Computed values

- bixbyite In2O3 [Ia-3], Hg on In's site, charge 0, spin 1/2, on the In site with 6 O at a mean 2.19 Å, about C2 symmetry, nucleus: In with 6 O at 2.11 to 2.22 Å, 4.17 Å from the atom with the most spin, mean of 2 alike: r2SCAN on HSE06 geometries NQCC of ¹¹⁵In 148 MHz, local spin population from Voronoi analysis -0.001 electrons
- IGZO (InGaZnO4) [P2/m], Au_Ga, Ga and Zn ordered in rows, charge -1, spin 1/2, about Cs symmetry, nucleus: In with 6 O at 2.15 to 2.22 Å, 3.64 Å from the atom with the most spin, mean of 2 alike: DD-PBE0 on HSE06 geometries NQCC of ¹¹⁵In 164 MHz, local spin population from Voronoi analysis 0.000 electrons
- tetragonal rutile stannic oxide, In_Sn-F_O, charge +1, spin 1/2, about Cs symmetry, nucleus: In with 5 O at 2.06 to 2.29 Å and 1 F at 2.32 Å, part of the defect, 2.29 Å from the atom with the most spin: PBEsol on HSE06 geometries NQCC of ¹¹⁵In 236 MHz, local spin population from Voronoi analysis -0.004 electrons